{"compound": "NaZrPO₅", "space_group": "C2/c, no. 15", "method": "HSE06+BSE", "median energy of optical transitions [eV]": 9.020}
{"compound": "Pd5Ge", "space_group": "Cmme", "method": "r2SCAN", "atomic volume [Å3/atom]": 15}
{"compound": "KHgTe", "space_group": "C2/m, no. 12", "method": "LDA", "electron effective mass m* [m_e]": 0.16}
{"compound": "CrFe₂Cu", "space_group": "I4/mmm, no. 139", "method": "PBEsol", "remark": "doubtful", "formation energy per atom [eV/atom]": 0.1}
{"compound": "BaLaFeSnO₆", "space_group": "Pc, no. 7", "system": "spin-paired calculation", "method": "vdW-DF2", "remark": "doubtful: it includes the strain energy of another functional's geometry", "total energy with respect to the ferromagnetically initialised solution [meV per Fe atom]": 1568}
{"compound": "Li₂SiSe₃", "space_group": "Cmc2₁, no. 36", "method": "PBEsol", "remark": "doubtful", "hole effective mass (harmonic mean over directions) [m_e]": 1.028}
{"compound": "Hf₂TeOH₂Br₂", "space_group": "Pm, no. 6", "method": "rev-vdW-DF2", "median energy of optical transitions [eV]": 4.987}
{"compound": "gamma-TeO₂", "space_group": "P2₁2₁2₁, no. 19", "system": "sheared by +2.25% between the [010] and [100] axes", "method": "r2SCAN", "hole effective mass (harmonic mean over directions) [m_e]": 3.596, "elastic strain energy [meV/atom]": 0.713, "σ_shear [GPa]": 0.640}
{"compound": "RuP₄", "space_group": "C222₁, no. 20", "method": "WC", "electron effective mass m* [m_e]": 0.32}
{"compound": "Fe₇Pb", "space_group": "I4/mmm, no. 139", "method": "PBEsol", "crystal density [g/cm3]": 9.980, "nearest-neighbor distance averaged over all atoms [Å]": 2.479, "lattice parameter a [Å]": 4.031, "c [Å]": 12.25, "mean Pb-site bond distance (CN = 8) [Å]": 2.638}
{"compound": "Ti₄IrZn₃", "space_group": "Pmmm, no. 47", "method": "OFR2", "density of states within about 0.2 eV of the Fermi energy [states/eV per atom]": 0.860}
{"compound": "Fe2Pt3Cu2", "space_group": "C2/m", "method": "MACE-MPA-0 (machine-learned potential)", "formation energy per atom [eV/atom]": -0.1}
{"compound": "CrV₃P₄", "space_group": "Pm, no. 6", "system": "(001) biaxial strain, ε = -2%", "method": "r2SCAN", "distance from phosphorus to the furthest atom in its first coordination sphere [Å]": 2.672, "strain component in the direction normal to (001) [%]": 1.279}
{"compound": "TaCo₃", "space_group": "R3̄m, no. 166", "method": "RPA@r²SCAN", "formation energy per atom [eV/atom]": -0.1}
{"compound": "ZnN6", "space_group": "C2", "system": "-2% biaxial strain in the (001) plane", "method": "HSE06", "distance from nitrogen to the furthest atom in its first coordination sphere [Å]": 1.219, "strain component in the direction normal to (001) [%]": 1.462}
{"compound": "Hf₃Co₄Al", "space_group": "R3̄m, no. 166", "method": "r2SCAN", "density of states within about 0.2 eV of the Fermi energy [states/eV per atom]": 0.254, "spin polarization ratio near the Fermi energy [%]": 93.83, "Voigt–Reuss–Hill shear modulus [GPa]": 94.91, "aggregate Young's modulus Y (VRH) [GPa]": 238.6, "C11 [GPa]": 295.2, "C12 [GPa]": 95.93}
{"compound": "Fe₃CoNi₁₂", "space_group": "P4/mmm, no. 123", "method": "r2SCAN", "C13 [GPa]": 165.0, "C33 [GPa]": 306.9, "C44 [GPa]": 145.0, "largest local magnetic moment (spin contribution) [μB]": 3.214, "Poisson's ratio (Hill)": 0.290, "v_L (polycrystal) [km/s]": 6.275}
{"compound": "FeCo₂Ge₄", "space_group": "C2/m, no. 12", "system": "(001) biaxial strain, ε = +0.8%", "method": "MACE-MPA-0 (machine-learned potential)", "elastic strain energy [meV/atom]": 0.896, "mean in-plane normal stress in the tension-positive convention [GPa]": 1.214}
{"compound": "MgZn3S3Te", "space_group": "R3m", "method": "r2SCAN", "formation energy per atom [eV/atom]": -0.9}
{"compound": "WIr2", "space_group": "C2/m", "method": "PBEsol", "formation energy per atom [eV/atom]": -0.2}
{"compound": "CsLaGe2O6", "space_group": "P4/mmm", "system": "on the lattice of CsLaSn2O6", "method": "rSCAN", "density of states within about 0.2 eV of the Fermi energy [states/eV per atom]": 0.207}
{"compound": "AgZrPd2", "space_group": "P63/mmc", "method": "HSE06", "compression modulus [GPa]": 143}
{"compound": "Sc₂FeRuCo₄C₂", "space_group": "I4/mmm, no. 139", "method": "r2SCAN", "lattice parameter a [Å]": 5.427, "c [Å]": 7.877, "crystal density [g/cm3]": 7.252, "nearest-neighbor distance averaged over all atoms [Å]": 2.087}
{"compound": "SiPd2", "space_group": "I4/mmm", "method": "PBEsol+DMFT", "largest screened d-shell local moment in the paramagnetic phase [μB]": 0.000, "highest instantaneous on-site magnetic moment of the d electrons [μB]": 0.716, "QP mass enhancement": 1.019}
{"compound": "V3Nb3Ge2Si", "space_group": "P-62m", "system": "at 10 GPa", "method": "PBEsol", "density of states within about 0.2 eV of the Fermi energy [states/eV per atom]": 1.060, "spin polarization ratio near the Fermi energy [%]": -16.19, "largest local magnetic moment (spin contribution) [μB]": 0.407}
{"compound": "Cu₂CoSn", "space_group": "R3m, no. 160", "system": "at 2.5 GPa", "method": "EV93", "density of states within about 0.2 eV of the Fermi energy [states/eV per atom]": 0.822, "spin polarization ratio near the Fermi energy [%]": -61.19, "largest local magnetic moment (spin contribution) [μB]": 1.465}
{"compound": "Ni₅Te₈", "space_group": "C2/m, no. 12", "method": "PBEsol", "atomic volume [Å3/atom]": 21}
{"compound": "LiScNiSi", "space_group": "F4̄3m, no. 216", "method": "MACE-MPA-0 (machine-learned potential)", "v_L (polycrystal) [km/s]": 7.123, "polycrystalline transverse sound velocity [km/s]": 4.331, "elastic Debye temperature θ_D [K]": 600.0}
{"compound": "CrFePt₆", "space_group": "P4/mmm, no. 123", "method": "vdW-DF-cx", "density of states within about 0.2 eV of the Fermi energy [states/eV per atom]": 1.237, "spin polarization ratio near the Fermi energy [%]": 33.49, "largest local magnetic moment (spin contribution) [μB]": 3.270}
{"compound": "ScPt₅Sb", "space_group": "P4/mmm, no. 123", "method": "MS-PBEl", "remark": "doubtful: it includes the strain energy of another functional's geometry", "formation energy per atom [eV/atom]": -0.8}
{"compound": "MoOBr₂", "space_group": "C2/m, no. 12", "system": "at 6 GPa", "method": "GAM", "density of states within about 0.2 eV of the Fermi energy [states/eV per atom]": 0.376}
{"compound": "Ag₃InSe₂", "space_group": "R32, no. 155", "system": "in the unit cell of Ag₃AuSe₂", "method": "r²SCAN-L", "density of states within about 0.2 eV of the Fermi energy [states/eV per atom]": 0.602}